When rock-salt NaF [Fm-3m] is calculated with PBEsol, the unit cell dimension a is 4.628 Å, the mass density is 2.813 g/cm³, the mean nearest-neighbor separation is 2.314 Å, the min. Na–1NN distance is 2.314 Å and the maximum first-shell Na–neighbour separation r_max is 2.314 Å. In experiments on NaF (Fm-3m), a = 4.61 Å (rocksalt) and the density is 2.804 g/cm³ (rock salt, X-ray density).

We ran PBEsol on ordered Mg0.5Zn0.5O [R3m] and found that its unit cell dimension a is 3.231 Å, its unit-cell edge length c is 15.69 Å, its mass density is 4.273 g/cm³, its mean nearest-neighbor separation is 1.968 Å, its min. Zn–1NN distance is 1.968 Å and its maximum first-shell Zn–neighbour separation r_max is 1.983 Å.